formula, case, functional, remark, infrared band strength per cell for out-of-plane polarisation [km/mol]
(101) surface of α-cristobalite SiO2 with 4.9 NH2 groups per nm², "band of the C-C stretch of CH3 bonded to C (mixed with the N-C stretch of CH3 bonded to N; the higher in wavenumber of 2 such; 2 modes per cell) at the reacting site after the step N-H* + Hf(NEtMe)4 → N-Hf(NEtMe)3* + HNEtMe, 1.6 nm² supercell", rev-vdW-DF2, not checked against measurements; one of several forms of this termination; the product may have lower forms, 25